Computed values

At the HSE06 hybrid DFT level, an O vacancy near the interface of Hf0.5Zr0.5O2/SiO2 on Si(001) (0.1 Å into the amorphous Hf0.5Zr0.5O2 from interface 2, the first interface of SiO2 with Hf0.5Zr0.5O2, at a site bonded to 1 Si + 2 Zr) (remark: one site in one model) shows a M_tot (spin) for charge state -1 of 1 μB, a shortest distance between neighboring atoms across the vacancy, Si-Zr, charge state -1 of 2.76 angstrom and a largest local magnetic moment by Hirshfeld analysis, on Zr, charge state -1 of 0.27 μB.
According to r²SCAN+rVV10, cubic zinc-blende GaN with 25% of the cations substituted by Zn and 25% by Ge (fully relaxed, single Ga₂₄Zn₁₂Ge₁₂N₄₈ SQS) (remark: not checked against measurements) has a lattice parameter a of 4.496 angstrom.
According to transition-state theory with Eckart tunneling on ωB97M-V//ωB97X-D3(BJ), the gas-phase protolysis SiH(CH3)3 + CH3C(O)OH → SiH(CH3)2(OC(CH3)(O)) + CH4 (remark: this method missed its lab check on rates) has a base-10 logarithm of the limiting high-pressure rate constant k_∞ in cm³ molecule⁻¹ s⁻¹ at 100 °C of -36.4, a base-10 logarithm of the limiting high-pressure rate constant k_∞ in cm³ molecule⁻¹ s⁻¹ at 200 °C of -32.0, a base-10 logarithm of the limiting high-pressure rate constant k_∞ in cm³ molecule⁻¹ s⁻¹ at 300 °C of -29.1 and a base-10 logarithm of the limiting high-pressure rate constant k_∞ in cm³ molecule⁻¹ s⁻¹ at 400 °C of -27.0.
At the DD-RSH-CAM level, F on Se's site in rhombohedral Bi2Se3 (space group R-3m) (on the 6c site with 3 Bi neighbours at a mean 2.85 Å) (remark: a further charge may be stable; this method missed its lab check) shows a max. stable charge state q of 1 e and a lowest stable defect charge state of 0.00 e.
At the r2SCAN meta-GGA level, an In atom (bonded to 5 O; 3.06 Å from the defect) at interstitial H (charge -1; as H on metal; nearest metals Ga at 1.6 Å, Ga at 2.0 Å, Ga at 2.9 Å, Ga at 3.0 Å and In at 3.1 Å) in a-In-Ga-O (cation ratio In:Ga = 1:2) (remark: such values missed their lab check, which had only other elements; a learned potential made the glass; usually not the lowest form at this charge) shows a QCC C_Q for In-115 of -148 MHz and a η_Q of 0.34.
According to HSE06 hybrid DFT, C on O's site with added H near the interface of amorphous Al2O3 on amorphous InGaZnO4 (0.1 Å into the amorphous InGaZnO4 from interface 2) (remark: one site in one model; includes a wider rearrangement of the stack; an unsure charge correction; its depth differs with its charge; not checked against measurements) has a binding energy E_b referenced to an isolated H atom, positive for a bound state, with the defect charge unchanged at +4 of 1.67 eV and a binding energy E_b referenced to an isolated H atom, positive for a bound state, with the defect charge unchanged at +2 of 2.36 eV.
At the r2SCAN meta-GGA level, the 12 O atoms (those within 4 Å of the defect) at an O vacancy (charge 0; the missing O was bonded to 3 In; nearest metals In at 1.6 Å, In at 1.7 Å, In at 2.0 Å and In at 3.8 Å) in a-In-Zn-O (cation ratio In:Zn = 5:1) (remark: not checked against measurements; a learned potential made the glass) shows an average O 1s XPS binding-energy shift (initial-state approximation, referenced to the same atoms without the defect) of 0.01 eV.
At the r2SCAN meta-GGA level, the tin–indium complex (Sn_Si–In_Si) in Si (spin magnetic moments of 1 and 0 μB in charge states 0 and -1, respectively) (remark: the pair isn't bound at some charges; this method missed its lab check) shows an acceptor level (-/0) above E_v of 0.22 eV and an acceptor level (-/0) below E_c of 0.55 eV.
According to transition-state theory on HSE06-D3(BJ)//r²SCAN+rVV10 with a ωB97M-V cluster correction, the reaction O-SiH2(NEt2)* + NH2 → O-SiH2(NEtCHMe)* + NH3 (hydrogen abstraction by a radical; following O-H* + SiH2(NEt2)2 → O-SiH2(NEt2)* + HNEt2; the grafted Si is bonded to one O of the surface) on α-cristobalite SiO2(101) with 4.9 single silanols per nm² (1.63 nm² cell) (remark: not checked against measurements; depends by tenths of an eV on whether the radical is hydrogen-bonded; depends on whether the radical takes a hydrogen bond) has a log10 k for the surface reaction of the adsorbed reactant (k in s⁻¹, 100 °C) of 6.3 and a log10 k for the surface reaction of the adsorbed reactant (k in s⁻¹, 200 °C) of 7.8.
According to DD-PBE0 on r²SCAN geometries, interstitial Ir in amorphous ZrO₂ (E_F at midgap) (remark: not checked against measurements; a learned potential made the glass) has a stable charge state q of 3 e.
At the r²SCAN+rVV10 level, a (100) superlattice of anatase TiO2 and SiO2 (2 and 2 cation planes in turn, stress-free, space group P2/m, the ideal anatase cell's axes) (remark: this method missed its lab check) shows a soft-mode wavenumber along a of 411 cm^-1, a soft-mode wavenumber along b of 265 cm^-1, a c-axis soft-mode frequency of 327 cm^-1, a Δε_soft/ε_ion along a of 0.31, a soft-mode fraction of the ionic dielectric constant along b of 0.19 and a relative contribution of the soft mode to the lattice dielectric constant along c of 0.29.
At the PBE0-D3(BJ)//ωB97X-D3(BJ) level, gaseous CoHBr(CO)2(NO) (remark: spin-contaminated) shows a relative energy of the triplet state (singlet taken as zero) of 43.5 kJ/mol.